Simulation summary

diffusion of the pair of substitutional Pd and a vacancy on Al sites along the Σ5 (210)[001] symmetric tilt grain boundary in L12 Al3Sc
functional: RPBE
remark: not checked against measurements
migration energy along [001]: 1.10 eV
migration energy along [1-20]: 1.79 eV
lowest activation energy for migration along the boundary minus that in the bulk: -0.11 eV
migration barrier in the easiest direction minus the bulk's, plus the segregation energy: -1.65 eV

diffusion of the interstitial N along the (112)[1-10] symmetric tilt grain boundary in θ-CuAl2
functional: DFT-r2SCAN
remark: not checked against measurements; some host atoms leave their sites in the lowest form
migration energy along [1-10]: 1.93 eV
migration energy along [11-1]: 1.93 eV
lowest activation energy for migration along the boundary minus that in the bulk: 0.16 eV
migration barrier in the easiest direction minus the bulk's, plus the segregation energy: 0.09 eV

diffusion of the pair of substitutional C and a vacancy on Si sites along the coincidence interface of tetragonal MoSi2(110) with Ta-terminated WC-type TaN(0001), matched at 4:9 surface cells, rotated by 0.1°, TaN strained by 2.8% and 2.5%
functional: DFT-PBEsol
remark: the same calculation in r2SCAN missed its lab check; an idealized interface
migration energy along [-111]: 2.64 eV
migration energy in the plane, orthogonal to [-111]: 2.64 eV
lowest activation energy for migration along the boundary minus that in the bulk: 1.09 eV

IrO2 (P42/mnm), Pd migration by the interstitial mechanism
functional: RPBE on r²SCAN geometries
remark: not checked against measurements
migration energy along [001]: 0.16 eV
3D migration barrier: 1.69 eV
highest saddle-point energy along the Pd diffusion path relative to bulk Pd: 5.42 eV

diffusion of the pair of substitutional Ta and a vacancy on Si sites in bulk C11b WSi2
functional: RPBE
remark: not checked against measurements
migration energy: 1.32 eV

diffusion of the pair of substitutional Mn and a vacancy on Ru sites in bulk CsCl-type RuAl
functional: RPBE
remark: not checked against measurements
migration energy: 2.16 eV

trigonal Ta2N (P-31m, trigonal), Zn_i diffusion
functional: RPBE on r²SCAN geometries
remark: not checked against measurements
Em in the (001) plane: 1.36 eV
3D migration barrier: 2.66 eV
highest saddle-point energy along the Zn diffusion path relative to bulk Zn: 6.91 eV
E_int − E_min, with E_int for the true interstitial and E_min for the lowest-energy form, on a host site: 0.01 eV
Em for the direct interstitial mechanism, solute never residing on a host site: 1.35 eV

cubic NiSi2 (Fm-3m, cubic), silicon diffusion via vacancies, self-diffusion
functional: DFT-r2SCAN
remark: not checked against measurements; an upper bound; activation energies built on it missed their lab check
3D migration barrier: 1.38 eV

cubic HfC (Fm-3m, cubic), vacancy-mediated aluminum diffusion, on Hf's site, paired with a vacancy of Hf
functional: HSE06 on r²SCAN geometries
remark: not checked against measurements; a lower path may be missing; a hybrid on so coarse a k-mesh is unreliable in a metal; activation energies built on it missed their lab check
3D migration barrier: 5.23 eV

tetragonal Nb4N3 (I4/mmm, tetragonal), Au_i diffusion
functional: RPBE on r²SCAN geometries
remark: not checked against measurements
Em in the (001) plane: 3.30 eV
upper bound on the migration barrier for three-dimensional diffusion: 3.87 eV
highest saddle-point energy along the Au diffusion path relative to bulk Au: 8.38 eV

cubic OsAl (Pm-3m, cubic), vacancy-mediated nickel diffusion, on Os's site, paired with a vacancy of Os
functional: optB86b-vdW on r²SCAN geometries
remark: not checked against measurements; an upper bound; activation energies built on it missed their lab check
3D migration barrier: 2.94 eV
highest saddle-point energy for solute jumps, relative to the most stable solute–vacancy pair: 2.18 eV

hexagonal NbSi2 (P6222, hexagonal), vacancy-mediated bismuth diffusion, on Si's site, paired with a vacancy of Si
functional: DFT-r2SCAN
remark: not checked against measurements; activation energies built on it missed their lab check
migration energy along [001]: 1.30 eV
upper bound on the migration barrier for three-dimensional diffusion: 1.47 eV
highest saddle-point energy for solute jumps, relative to the most stable solute–vacancy pair: 0.59 eV

cubic CdTe, F_i diffusion, path: the lowest for long-range travel, charge -1
functional: DFT-HSE06
remark: not checked against measurements
migration barrier: 0.89 eV
migration volume (positive if pressure raises the barrier): -2.1 Å3
rate of change of the diffusion barrier with equibiaxial tensile strain in the (001) plane, lowest value over orientations: -30 meV/%
strain derivative of the migration barrier for biaxial strain in the (001) plane (tensile positive), maximum over orientations: 20 meV/%
min. dE_m/dε over orientations (uniaxial stress ∥ [110], tensile ε > 0): -44 meV/%
highest change in migration barrier per unit tensile strain over all orientations, uniaxial stress along [110]: 14 meV/%

hexagonal NbB2 (P6/mmm, hexagonal), Sb_i diffusion
functional: PBEsol on r²SCAN geometries
remark: not checked against measurements
Em in the (001) plane: 2.02 eV
upper bound on the migration barrier for three-dimensional diffusion: 4.21 eV
highest saddle-point energy along the Sb diffusion path relative to bulk Sb: 15.84 eV
E_int − E_min, with E_int for the true interstitial and E_min for the lowest-energy form, on a host site: 0.45 eV
Em for the direct interstitial mechanism, solute never residing on a host site: 4.12 eV

tetragonal MoSi2 (I4/mmm, tetragonal), vacancy-mediated bismuth diffusion, on Si's site, paired with a vacancy of Si
functional: optB86b-vdW on r²SCAN geometries
remark: not checked against measurements; activation energies built on it missed their lab check
Em in the (001) plane: 0.99 eV
upper bound on the migration barrier for three-dimensional diffusion: 1.81 eV
highest saddle-point energy for solute jumps, relative to the most stable solute–vacancy pair: 0.40 eV

cubic Y2O3 (Ia-3, cubic), Ga_i diffusion, path: the lowest for long-range travel, charge +3
functional: DFT-HSE06
remark: not checked against measurements
migration barrier: 1.52 eV
migration volume (positive if pressure raises the barrier): -3.8 Å3
rate of change of the diffusion barrier with equibiaxial tensile strain in the (001) plane, lowest value over orientations: -17 meV/%
strain derivative of the migration barrier for biaxial strain in the (001) plane (tensile positive), maximum over orientations: 75 meV/%
min. dE_m/dε over orientations (uniaxial stress ∥ [110], tensile ε > 0): -50 meV/%
highest change in migration barrier per unit tensile strain over all orientations, uniaxial stress along [110]: 90 meV/%

wurtzite ZnO, Pd_i diffusion, path: the lowest for long-range travel, charge 0
functional: DFT-PBEsol
remark: not checked against measurements
migration barrier: 0.91 eV

HfSiO4 (I41/amd), C migration by the interstitial mechanism, path: the lowest for long-range travel along one line, charge +4
functional: DFT-HSE06
remark: not checked against measurements
migration barrier: 2.07 eV

trigonal V2N (P-31m, trigonal), vacancy-mediated zinc diffusion, on V's site, paired with a vacancy of V
functional: optB86b-vdW on r²SCAN geometries
remark: not checked against measurements; a structure wasn't relaxed in its final electronic state; activation energies built on it missed their lab check
Em in the (001) plane: 2.64 eV
upper bound on the migration barrier for three-dimensional diffusion: 2.79 eV
highest saddle-point energy for solute jumps, relative to the most stable solute–vacancy pair: 0.53 eV

wurtzite BeO, Sb_i diffusion, path: the lowest for long-range travel within one plane, charge -1
functional: DFT-PBEsol
remark: not checked against measurements
migration barrier: 1.23 eV

hexagonal ZrB2 (P6/mmm, hexagonal), vacancy-mediated magnesium diffusion, on Zr's site, paired with a vacancy of Zr
functional: RPBE on r²SCAN geometries
remark: not checked against measurements; activation energies built on it missed their lab check
Em in the (001) plane: 5.10 eV
upper bound on the migration barrier for three-dimensional diffusion: 7.94 eV
highest saddle-point energy for solute jumps, relative to the most stable solute–vacancy pair: 2.13 eV

cubic HfN (Fm-3m, cubic), vacancy-mediated rhodium diffusion, on Hf's site, paired with a vacancy of Hf
functional: DFT-r2SCAN
remark: not checked against measurements; activation energies built on it missed their lab check
3D migration barrier: 2.77 eV
highest saddle-point energy for solute jumps, relative to the most stable solute–vacancy pair: 0.85 eV

cubic RuSi (Pm-3m, cubic), vacancy-mediated cadmium diffusion, on Ru's site, paired with a vacancy of Ru
functional: optB86b-vdW on r²SCAN geometries
remark: not checked against measurements; activation energies built on it missed their lab check
3D migration barrier: 3.41 eV
highest saddle-point energy for solute jumps, relative to the most stable solute–vacancy pair: 3.45 eV

diffusion of the pair of substitutional Nb and a vacancy on Ni sites in bulk CsCl-type NiAl
functional: DFT-PBEsol
remark: not checked against measurements
migration energy: 2.62 eV

trigonal Ni2Al3 (P-3m1, trigonal), vacancy-mediated iron diffusion, on Ni's site, paired with a vacancy of Ni
functional: DFT-r2SCAN
remark: not checked against measurements; the whole cell distorts, so it may depend on the cell's size; activation energies built on it missed their lab check
Em in the (001) plane: 2.49 eV
upper bound on the migration barrier for three-dimensional diffusion: 2.69 eV
highest saddle-point energy for solute jumps, relative to the most stable solute–vacancy pair: 2.42 eV

diffusion of the Al self-interstitial along the coincidence interface of NiAl(110) with N-terminated wurtzite AlN(000-1), matched at 8:11 surface cells, rotated by 12.4°, AlN strained by 3.7% and -2.7%
functional: DFT-PBEsol
remark: the same calculation in r2SCAN missed its lab check; an idealized interface; the defect's lowest form includes an antisite, and might come apart; a path might leave an antisite behind; may depend on the cell's width
migration energy along [001]: 2.48 eV
lowest activation energy for migration along the boundary minus that in the bulk: 1.42 eV
migration barrier in the easiest direction minus the bulk's, plus the segregation energy: -3.77 eV

hexagonal Ti2AlN (P63/mmc, hexagonal), vacancy-mediated yttrium diffusion, on Al's site, paired with a vacancy of Al
functional: DFT-r2SCAN
remark: not checked against measurements; an upper bound; activation energies built on it missed their lab check
Em in the (001) plane: 0.91 eV
highest saddle-point energy for solute jumps, relative to the most stable solute–vacancy pair: 0.09 eV

Ta5N6 (P63/mcm), Nb migration by the interstitial mechanism
functional: RPBE on r²SCAN geometries
remark: not checked against measurements; may be a little too low, as the path may rely on the cell's periodic images
Em in the (001) plane: 3.95 eV
upper bound on the migration barrier for three-dimensional diffusion: 6.17 eV
highest saddle-point energy along the Nb diffusion path relative to bulk Nb: 5.62 eV

BN (F-43m), Fe migration by the interstitial mechanism, path: the lowest for long-range travel, charge 0
functional: DFT-r2SCAN
remark: not checked against measurements
migration barrier: 1.22 eV

diffusion of the interstitial O along the coincidence interface of RhAl(110) with O-terminated α-quartz SiO2(0001), matched at 10:6 surface cells, rotated by 0°, SiO2 strained by 0.9% and -1.1%
functional: DFT-PBEsol
remark: the same calculation in r2SCAN missed its lab check; an idealized interface; metastable, as the host can rebuild around the defect; some host atoms leave their sites in the lowest form
migration energy along [001]: 1.39 eV
migration energy along [1-10]: 1.16 eV
lowest activation energy for migration along the boundary minus that in the bulk: 0.90 eV
migration barrier in the easiest direction minus the bulk's, plus the segregation energy: -1.68 eV

TiB2 (P6/mmm), Mg migration by the vacancy mechanism, on Ti's site, paired with a vacancy of Ti
functional: optB86b-vdW on r²SCAN geometries
remark: not checked against measurements; activation energies built on it missed their lab check
Em in the (001) plane: 5.58 eV
upper bound on the migration barrier for three-dimensional diffusion: 8.54 eV
highest saddle-point energy for solute jumps, relative to the most stable solute–vacancy pair: 2.69 eV

zinc-blende GaP (F-43m), Hf migration by the interstitial mechanism, path: the lowest for long-range travel, charge +4
functional: DFT-r2SCAN
remark: not checked against measurements
migration barrier: 2.33 eV
migration volume (positive if pressure raises the barrier): 1.7 Å3
strain derivative of the migration barrier for biaxial strain in the (001) plane (tensile positive): -11 meV/%
min. dE_m/dε over orientations (uniaxial stress ∥ [110], tensile ε > 0): -49 meV/%
highest change in migration barrier per unit tensile strain over all orientations, uniaxial stress along [110]: 38 meV/%